According to a relaxation time of 10 fs in r2SCAN with spin-orbit coupling, antifluorite dicalcium germanide (temperature: 900, doping: 20) has a peak power factor with electrons at 900 K for 10 fs of 40.4 μW/(cm K²) and a peak power factor with holes at 900 K for 10 fs of 67.2 μW/(cm K²).